Simulation summary

HfB2 [P6/mmm], diffusion of interstitial Mn by DFT (r2SCAN) => Mn magnetic moment in the lowest-energy configuration 1.79 Bohr magnetons, defect relaxation volume in the ground state 24.2 Å3, minimum Mn-B distance in the ground state 1.90 Å
ZrHfO4 [Pc], Y_Zr-C_O associate, polar orthorhombic phase, Hf and Zr in alternate (001) planes, charge 0, spin 1/2, on the O site with 2 Hf and 1 Zr at a mean 2.11 Å, about C1 symmetry, nucleus: Zr with 7 O at 2.00 to 2.27 Å and 1 C at 2.73 Å, 2.73 Å from the atom with the most spin by DD-PBE0 on HSE06 geometries (remark: this charge is never the stable one) => quadrupolar coupling constant of ⁹¹Zr 28.9 MHz, N↑ − N↓ in the atom's Voronoi cell 0.013 electrons
pristine GaAs(110), etch step (*As)2(*AsF)GaF → the surface without it + GaF(g) (GaF leaving; once the site has reacted with 1 F2), 1.35 nm² supercell by r2SCAN+rVV10 (remark: a structure isn't fully relaxed; it's only for a move to another site; the saddle may be that of another motion; so low a frequency is only rough) => lower bound on the imaginary frequency of the transition state 154 cm⁻¹
amorphous gallium-zinc oxide (2:1 Ga:Zn), O atom (bonded to 2 Ga and 1 Zn at 1.84 to 1.97 Å), pristine, quenched model 5 by r2SCAN with semicore states (remark: such values missed their lab check; a learned potential made the glass) => ¹⁷O C_Q 5.38 MHz
amorphous In2O3, O atom (bonded to 4 In; 3.93 Å from the defect) at interstitial H (charge -1; as H on metal; nearest metals In at 2.1 Å, In at 2.2 Å, In at 2.4 Å, In at 2.5 Å and In at 3.2 Å) by HSE06 on r2SCAN geometries (remark: such values missed their lab check; a learned potential made the glass; usually not the lowest form at this charge; includes a lasting rearrangement of the glass; the sign means little, as η is near 1) => ¹⁷O C_Q -2.51 MHz
dehydrated a-SiO2 (strained, exposed Si sites, 1.4 free OH nm⁻²), C atom (bonded to 3 H and Al; C-Al 1.95 Å) of intact adsorbed AlMe2(OiPr), adsorbed at an areal density of 0.69/nm² by HSE06 ΔSCF on r2SCAN+rVV10 geometries (remark: not checked against measurements; one small patch, and a learned potential made the glass; the surface is metastable, as it has a lower form; at best metastable, as a reacted form is lower) => core-level C 1s binding-energy shift (relative to C bonded to 3 H and Al in gaseous AlMe2(OiPr), 1.95 Å from its heavy neighbour) -0.03 eV
initially bare Mo(110), then modified (added S: 14.3 per nm²), recoil ejection of S from the surface, kick along the outward normal to the S atom, which has 1 S-Mo bond to the surface and is outermost, 0.84 nm² cell at 0 K, one trajectory after a recoil of 6.231 eV by r2SCAN molecular dynamics => upward displacement of the S atom at 127.18 fs 3.55 Å
fluorinated ZnO(10-10) (wurtzite) with F at 11.9 per nm², O atom (in C5HF6O2; bonded to C, and to Zn of the surface) of reacted hexafluoroacetylacetone (enol) (split into C5HF6O2 (on Zn) and H (on O)), adsorbed at an areal density of 0.75/nm² by r2SCAN ΔSCF on r2SCAN+rVV10 geometries (remark: not checked against measurements; the surface is metastable, as it has a lower form; other products may be lower) => O 1s XPS binding-energy shift relative to O bonded to C in gaseous 1,1,1,5,5,5-hexafluoro-2,4-pentanedione -0.63 eV, initial-state part of the O 1s shift (relative to O bonded to C in gaseous Hhfac) 0.71 eV, final-state (screening) contribution to the O 1s core-level binding-energy shift relative to O bonded to C in gaseous Hhfac -1.34 eV
extra Y atom in amorphous phosphosilicate with eight Si per P, charge state +3, E_F at midgap, averaged over the lowest-energy site of each cell by PBEsol on r2SCAN geometries (remark: not checked against measurements; the glass is a bond-switching model) => solution energy with respect to elemental bulk Y -0.50 eV, formation energy with μ_Y set to the energy of an isolated Y atom -5.11 eV
the reaction CH2C(CH2)N* → CH2CN* + CH2* on Hf/N-terminated HfN(100) by harmonic transition-state theory on r2SCAN+rVV10//rev-vdW-DF2 (remark: the same calculation in rev-vdW-DF2 missed its lab check on barriers) => lg(k_fwd/s⁻¹) at 200 °C -1.8, lg(k_fwd/s⁻¹) at 300 °C 1.0, lg(k_fwd/s⁻¹) at 400 °C 2.9, log10 of the reverse reaction rate per site in s⁻¹ at unit coverages and 300 °C 4.3
O vacancy with Mg in place of Hf beside it near the interface of amorphous HfO2 on amorphous SiO2, 1.2 Å into the a-HfO2 from interface 1 by hybrid DFT (HSE06) (remark: one site in one model) => total spin magnetic moment (q = 0) 0.00 Bohr magnetons
monoclinic ZrO2 [P21/c], N on O's site, on the O site with 3 Zr neighbours at a mean 2.09 Å, net spin 0 μB at charge +3 and 1 μB at charge +2, in a metastable form at charge +3 by HISS (remark: one charge is never the lowest (negative U); a lower electronic state was found; the host itself traps this carrier about as well; this method missed its lab check) => (2+/3+) level relative to the valence band maximum 1.00 eV, (2+/3+) level's depth below the conduction band minimum 5.14 eV
CoSi2 [Fm-3m], S randomly substituted for Si, concentration 4% on the silicon sublattice, 2.9 per 100 sites overall by DFT (PBEsol) => typical S–S NN distance 4.16 Å, typical d_NN(S→Co) 2.19 Å, typical d_NN(S→Si) 2.70 Å, typical Co–Co NN distance 3.71 Å, typical d_NN(Co→Si) 2.28 Å, typical Si–Si NN distance 2.62 Å
amorphous indium-gallium oxide (3:1 In:Ga), In atom (bonded to 6 O; to 5 O without the defect; 2.55 Å from the defect) at interstitial H (charge +1; as a hydroxyl; nearest metals Ga at 2.2 Å, In at 2.6 Å, In at 3.0 Å, Ga at 3.1 Å and In at 3.2 Å) by HSE06 on r2SCAN geometries (remark: such values missed their lab check, which had only other elements; a learned potential made the glass) => C_Q (e²qQ/h) of ¹¹⁵In 163 MHz
Ir [Fm-3m], randomly placed Pd atoms on Ir sites, 12.0 per 100 lattice sites by DFT (PBEsol) => N(E_F) 0.99 states/(eV atom)
amorphous InGaZnO_x (In/Ga/Zn molar ratio 2/1/3), Zn atom (bonded to 5 O; 3.81 Å from the defect) at an O vacancy holding one H (charge +1; as H on metal; the missing O was bonded to 1 In, 1 Ga and 1 Zn; nearest metals Zn at 1.9 Å, In at 2.2 Å, In at 3.0 Å, Zn at 3.1 Å and Zn at 3.1 Å) by DFT (r2SCAN) (remark: not checked against measurements; a learned potential made the glass; includes a lasting rearrangement of the glass; without the cell's charged background, about 0.2 eV higher per unit of positive charge; with the core hole its sign may differ) => initial-state ΔBE(Zn 1s) vs. the Zn mean in the defect-free film -0.63 eV, ΔE_B(Zn 1s, initial state) with respect to the same site in the defect-free cell -0.05 eV
H diffusion along the coincident-site Cu(111)/TaN(0001) heterointerface (N-terminated, WC-type TaN), 4:3 surface unit cells, twist angle 30°, in-plane strain in TaN of -0.6% and -0.6% by RPBE (remark: the same calculation in r2SCAN missed its lab check; an idealized interface) => energy change on segregation from the lowest-energy site in bulk Cu (negative if energetically favourable) -0.57 eV
cleavage of adsorbed cyclo[CH(SiCl)CHCHCHCH] into adsorbed cyclopentadienyl and adsorbed SiCl on the Si-terminated Mo5Si3(110) surface by optB88-vdW//rev-vdW-DF2 (remark: not checked against measurements) => ΔE_rxn (species adsorbed separately) 0.38 eV
amorphous In-Ga-Zn oxide (In:Ga:Zn = 2:1:2), O atom (bonded to 3 In and 1 Zn; 3.00 Å from the defect) at interstitial H (charge -1; as H on metal; nearest metals Ga at 1.6 Å, Ga at 1.9 Å, Zn at 3.1 Å, In at 3.1 Å and Ga at 3.4 Å) by DFT (r2SCAN) (remark: such values missed their lab check; a learned potential made the glass; usually not the lowest form at this charge; includes a lasting rearrangement of the glass; the sign means little, as η is near 1) => ¹⁷O C_Q 2.45 MHz, asymmetry parameter η of the electric field gradient tensor 0.96
AlN, Mn_Al defect, charge 0, spin 2, about C3v symmetry, nucleus: Al with 4 N at 1.86 to 1.90 Å, 3.13 Å from the atom with the most spin, mean of 6 alike by hybrid DFT (HSE06) => ²⁷Al quadrupolar coupling constant 2.35 MHz, η_Q 0.79, N↑ − N↓ in the atom's Voronoi cell 0.011 electrons, N_s↑ − N_s↓ in the atom's PAW sphere 0.002 electrons, atomic p spin population ρ_p (PAW sphere) 0.003 electrons, N_d↑ − N_d↓ in the atom's PAW sphere 0.003 electrons
otherwise H-saturated Ge(001)(2×1), reaction Si3H8(g) → Si2H5* + SiH3* (dissociative adsorption; Si2H5 goes to the Ge atom and SiH3 to the Sn atom) at the two atoms of one dimer (bare Ge and bare Sn), surface cell area 2.56 nm² by RPBE//r2SCAN+rVV10 (remark: r2SCAN+rVV10 missed its lab check on barriers; one fragment hasn't reached its own site) => transition-state energy relative to the adsorbed state 0.71 eV, TS energy vs. separated reactants 0.94 eV, maximum uphill energy along the reaction pathway, from any state to any later one 0.94 eV
reaction MoP* → Mo* + P* on Mo/N-terminated β-Mo2N(001) by harmonic transition-state theory on r2SCAN+rVV10//rev-vdW-DF2 (remark: the same calculation in rev-vdW-DF2 missed its lab check on barriers) => lg(k_fwd/s⁻¹) at 200 °C 6.9, lg(k_fwd/s⁻¹) at 300 °C 8.0, lg(k_fwd/s⁻¹) at 400 °C 8.7, log10 of the reverse reaction rate per site in s⁻¹ at unit coverages and 300 °C 9.3
rutile SnO2, Zn_Sn defect, charge 0, spin 1, about C2v symmetry, nucleus: Sn with 6 O at 2.03 to 2.08 Å, 3.59 Å from the atom with the most spin, mean of 4 alike by DD-PBE0 on HSE06 geometries (remark: a lower, rearranged state exists) => N↑ − N↓ in the atom's Voronoi cell -0.001 electrons
the gas-phase dissociative ionization e⁻ + Ge(NH2)(dmamp) → Ge(NH2)⁺ + dmamp + 2 e⁻, dmamp: 1-dimethylamino-2-methyl-2-propoxo by B2GP-PLYP-D3(BJ)//ωB97X-D3(BJ) (remark: not checked against measurements) => minimum energy thermochemically required for the reaction at 0 K 11.14 eV
the aqueous cleavage of the Si-O bond of SiH(SiH3)2-OH (a cluster model of silicon) by water, 3 further explicit waters, in pure water, associative path by ωB97M-V/SMD//B3LYP-D4 (remark: this method missed its lab check; in ωB97M-V/SMD it lies below a neighboring minimum, so is no barrier from that side) => relative Gibbs free energy of TS1 (Si-O bond forming and 2 H transfers, 25 °C, separated reactants set to zero) 90.8 kJ mol⁻¹, Gibbs free energy of the second transition state (H transfer) relative to the separated reactants at 25 °C 90.2 kJ mol⁻¹
(CH3)3CNH2 on CO/Rh(111) at a precoverage of 7.9 CO/nm², 1.01 nm² surface supercell by rev-vdW-DF2 => shortest N-Rh distance (adsorbate N, surface Rh) 2.16 Å, maximum C–C bond distance in the adsorbate 1.54 Å, C–N bond length in the adsorbate 1.51 Å
Al(CH3)3/RuAl(100) (Al-terminated) with 2.5 EtCp/nm² preadsorbed, 1.61 nm² surface supercell by optB88-vdW//rev-vdW-DF2 (remark: the same calculation in rev-vdW-DF2 missed its lab check on clean surfaces) => chemisorption or physisorption energy (negative if bound) -0.87 eV
reaction Si2H6* → 2 SiH3* on Si-terminated tetragonal WSi2(112) precovered with 4.0 N(CH3)2 per nm², 1.24 nm² surface supercell by RPBE//rev-vdW-DF2 (remark: not checked against measurements) => ΔE_rxn (species adsorbed separately) 0.41 eV
HF2⁻-mediated Si–Ge bond scission in the SiGe model cluster Si(GeH3)(OH)2-GeH3 in water, associative pathway, 4 additional explicit waters, etchant concentration 1 mol/L by ωB97M-V/C-PCM//B3LYP-D4 (remark: this method missed its lab check) => Gibbs free energy of the reactant complex relative to the separated reactants at 25 °C 14.1 kJ mol⁻¹, relative Gibbs energy of TS1 (Si-F formation, 25 °C, separated reactants taken as zero) 38.2 kJ mol⁻¹, free energy of intermediate 1 (adduct) at 25 °C with respect to the separated reactants 20.6 kJ mol⁻¹, G_rel(TS2) at 25 °C (Si–Ge bond rupture, isolated reactants = 0) 25.4 kJ mol⁻¹, Gibbs free energy of the second intermediate (bond cleaved, new group on the central atom) relative to the separated reactants at 25 °C 5.5 kJ mol⁻¹, free energy of the third transition state (2 hydrogen transfers) relative to the isolated reactants at 25 °C 12.4 kJ mol⁻¹
Ag [Fm-3m], Ca_Ag defect by RPBE on r2SCAN geometries (remark: not checked against measurements) => Ca defect formation energy (reference: elemental bulk Ca) -0.54 eV
H-passivated Si(111) (one H per top-layer Si) after substitution of I for H at 2.6 nm⁻², recoil ejection of I from the surface, primary knock-on atom I in the topmost position, 1 I–Si bond to the slab, directed along the normal toward vacuum, 1.15 nm² cell, 0 K by HSE06 on r2SCAN geometries (remark: the same calculation in r2SCAN missed its lab check on differences between elements' cohesive energies) => energy cost of removing a neutral iodine atom with all atomic positions fixed 3.07 eV
bare (010) face of beta-Ga2O3, intact adsorbed iPrOH, adsorbed at an areal density of 0.73/nm² by r2SCAN on r2SCAN+rVV10 geometries (remark: the surface is metastable, as it has a lower form) => adsorbate-induced VL shift vs. the surface before adsorption -0.72 eV